[PET-OMAD-S (machine-learned potential)] AlCu (Pm-3m): E_f = -0.2 eV/atom; vs measured: AlCu (C2/m): formation enthalpy = -9.8 kcal/mol, or -0.212 eV/atom (298 K)